LaIBrF (space group #160) / r2SCAN+rVV10 / lanthanum 5d occupation number per atom: 1.3 / DOS-weighted average of E − E_VBM over occupied La 5d states: -3.05 eV / lanthanum 4f occupation number per atom: 0.2 / DOS-weighted average of E − E_VBM over occupied La 4f states: -2.40 eV / iodine 5p occupation number per atom: 5.2 / DOS-weighted average of E − E_VBM over occupied I 5p states: -1.06 eV
La-Ni-Sn compound La₄Ni₂Sn₅ (space group #12), 119Sn Mössbauer spectrum / r²SCAN / average isomer shift relative to CaSnO₃ or SnO₂: 1.91 mm/s
Ca-Pd-Au compound CaPd₅Au₇ (space group #44) / r²SCAN / calcium electric field gradient (Vzz): 0.76 ×10²¹ V/m² / electric field gradient asymmetry η at the calcium nucleus: 0.28 / magnitude of the Ca quadrupole coupling constant: 0.750 MHz / highest ν_NQR(Ca): 0.159 MHz
Fe₂(TeO₃)Cl₂ (space group #11) / r2SCAN+U+rVV10 shifted to the HSE06 gap / n(589 nm) at 5° from c: 2.02 / refractive index at 589 nm for light polarized along b: 2.04 / n (λ = 589 nm, E nearly ⊥ bc): 2.18
Nb-Pt-Cu compound NbPt₅Cu (space group #123) / r²SCAN / closest Pt–Cu contact distance: 2.53 Å / closest Nb–Pt contact distance: 2.76 Å / Pt–Pt nearest-neighbor distance: 2.76 Å
yttrium silver fluoride (YAg₃F₆) (space group #167) / r²SCAN / c-axis hole mass mh,c: 2.2 m_e
V-Mo-Ir compound V₆MoIr (space group #38) / r²SCAN (remark: metallic, and in good metals electrons carry most of the heat) / bulk/shear modulus ratio: 3.16 / longitudinal elastic wave velocity (vl): 6.05 km/s / transverse wave speed cT: 2.85 km/s / average sound velocity: 3.21 km/s / ΘD: 402 K / minimal lattice thermal conductivity (k_min): 1.2 W/(m·K)
C5H8N4O6 (space group P-1) / r2SCAN+rVV10 / effective mass mn* for electrons 27° away from [101]: 2.0 m_e / effective mass mn* for electrons 17° away from [101̄]: 4.0 m_e / me* at 2° from the (010) plane normal: 14 m_e
La-Zn-Ga compound LaZn₆Ga₂ (space group #123) / r²SCAN / stiffness matrix element C11: 160 GPa / stiffness matrix element C12: 19.8 GPa / stiffness matrix element C13: 69.3 GPa / stiffness matrix element C33: 97.3 GPa / stiffness matrix element C44: 54.9 GPa / stiffness matrix element C66: 40.7 GPa
BaCa2V2O8 (space group R-3) / r²SCAN / distance to the convex hull: 0.0 meV atom⁻¹ / E_coh per atom: 6.06 eV/atom / volumetric mass density: 4.19 g/cm³
Ta-Nb-Rh-Pt compound TaNbRhPt (space group #47) / r²SCAN / electronic density of states N(EF) with SO coupling: 0.64 per eV per atom / cohesive energy including spin-orbit coupling: 6.69 eV/atom
ordered Mg₀.₂₅Cd₀.₇₅O (space group #65) / r²SCAN / band gap pressure coefficient: 12.9 meV/GPa / calculated slope of Eg versus the natural logarithm of volume: -1.94 eV / calculated derivative of the smallest direct gap with respect to ln V: -1.94 eV / inverse volume compressibility: 151 GPa